DFT results

Q: What does PBEsol give for CoScSi (space group Pnma)?
A: The ΔE_f is -0.91 eV/atom.

Q: What does r2SCAN give for the (112̄3) surface of InZnFe₆N₂ (space group R3̄m)?
A: The specific surface energy is 1.49 J/m^2.

Task: estimate the r2SCAN+rVV10 result for the (0001) surface of InTaS2 (space group P-6m2).
Answer: specific surface energy 0.48 J/m^2

Q: What does r2SCAN give for the (001) surface of stannite HgCu₂SiTe₄ (remark: may be polar)?
A: The specific surface energy is 0.78 J/m^2.

Q: What does r2SCAN with independent particles and G0W0's gap, where absorption reaches 1 per μm give for Mg4CdTe5 (space group P3m1)?
A: The photon energy at α = 1 × 10⁴ cm⁻¹ is 3.00 eV.

Q: What does HSE06 give for Sm₃BO₃S₃ (space group P1̄) (remark: 4f levels left out)?
A: The calculated VBM–CBM gap is 2.34 eV.

Q: What does r2SCAN give for the (210) surface of A15 AuNb₃?
A: The specific surface energy is 2.34 J/m^2.

Q: What does an independent-particle absorption spectrum (r2SCAN, shifted to HSE06's gap) give for BeCu₂GeSe₄ (space group I4̄2m)?
A: The calculated absorption onset relative to the band gap is 0.05 eV.

Task: estimate the r2SCAN result for the (1̄11) surface of Tm₄B₃C₄ (space group P1̄).
Answer: E_vac − E_F 3.03 eV

Q: What does LDA give for Hf2SnN MAX phase (space group P63/mmc)?
A: The mean atomic volume is 15.9 Å^3/atom.

Q: What does PBEsol+DMFT at 600 K with no U on the anions, paramagnetic, at long wavelengths give for FeNbO4 (space group C2/m)?
A: The DMFT refractive index n in the long-wavelength limit is 2.198.

Q: What does r2SCAN give for the (101) surface of manganese monoboride (MnB) (space group Cmcm)?
A: The specific surface energy is 2.52 J/m^2.